Compound & Space group & System & Theory & Remark & Result \\
\hline
MoTiSr2O6 & I4/m & (110)-plane biaxial strain: +2% & DFT (LDA) & - & density of states N(E) averaged over approximately E_F ± 0.2 eV 0.336 states/eV per atom; largest local magnetic moment (spin contribution) 0.000 μ_B \\
ordered AlP0.5As0.5 & P-4m2 & - & HSE03 & - & theoretical energy band gap 1.76 eV \\
alpha-PbCsI3 & - & at 1 GPa & DFT (LDA) & - & theoretical lowest direct band-gap energy E_dir 0.772 eV \\
PbBr2 & P42/mnm & (001)-plane biaxial strain: +0.5% & DFT-PBEsol & - & CBM effective mass 0.30 m0 \\
ordered Zn0.25Cd0.75S & P-43m & P-42m ordered phase & PET-MAD-S 1.6 (machine-learned potential) & - & volume per atom 23.8 Å³/atom \\
Fe3Co & P4/mmm & (001)-plane biaxial strain: +1.5% & DFT-PBEsol & doubtful & strain-induced change in total energy 3.735 meV atom⁻¹ \\
Sn3SiGe5C9 & P31m & - & HSE06@PBE & - & theoretical lowest direct band-gap energy E_dir 2.699 eV \\
Gd2O2Te & I4/mmm & - & DFT-PBEsol & without LO-TO splitting & highest phonon wavenumber at q = 0 (without LO–TO splitting) 490 cm-1 \\
ordered Mg0.875Zn0.125O & Cmmm & -1.5% strain applied along the [100] axis & DFT (LDA) & - & longest O bond length in the first coordination shell 2.099 angstrom; average strain perpendicular to the loading direction 0.309 % \\
Ni3PdGe2Si2 & Pm & +2% biaxial strain in (001), no Poisson relaxation & PET-MAD-S 1.6 (machine-learned potential) & - & strain-induced change in total energy 10.45 meV atom⁻¹; mean in-plane stress σ_∥ (positive = tensile) 6.064 GPa \\
GaRhZr2 & Pmmm & - & DFT-PBEsol & - & density of states N(E) averaged over approximately E_F ± 0.2 eV 0.892 states/eV per atom; average v_F 3.631 10⁵ m/s \\
AlGaIn2Sb4 & Pmm2 & (001)-plane biaxial strain: +1% & DFT-PBEsol & doubtful: the gap is so narrow that the bands may be crossed or inverted & theoretical energy band gap 0.03 eV \\